[r2SCAN meta-GGA] amorphous indium gallium zinc oxide with an atomic ratio of In:Ga:Zn = 10:1:1, O atom (bonded to 3 In and 1 Zn; 3.17 Å from the defect) at interstitial H (charge -1; as a hydroxyl; nearest metals In at 2.3 Å, Zn at 2.4 Å, In at 2.5 Å, In at 2.7 Å and In at 2.9 Å) (remark: not checked against measurements; a learned potential made the glass; it may ionize in a larger cell; metals trap two of the electrons, and in HSE06 such forms are almost never as stable as charge +1; includes a lasting rearrangement of the glass; without the cell's charged background, about 0.2 eV higher per unit of positive charge; with the core hole its sign may differ): initial-state O 1s binding energy relative to the average for oxygen in the defect-free film = 0.24 eV, initial-state ΔBE(O 1s) vs. the same atom without the defect = -0.26 eV
[r2SCAN meta-GGA] amorphous indium gallium zinc oxide with an atomic ratio of In:Ga:Zn = 2:1:3, O atom (bonded to 2 In and 2 Zn; 3.97 Å from the defect) at interstitial H (charge -1; as H on metal; nearest metals Zn at 1.6 Å, Zn at 1.7 Å, Ga at 2.5 Å, Zn at 2.5 Å and Ga at 3.0 Å) (remark: not checked against measurements; a learned potential made the glass; usually not the lowest form at this charge; without the cell's charged background, about 0.2 eV higher per unit of positive charge; with the core hole its sign may differ): initial-state O 1s binding energy relative to the average for oxygen in the defect-free film = 0.03 eV, initial-state ΔBE(O 1s) vs. the same atom without the defect = 0.32 eV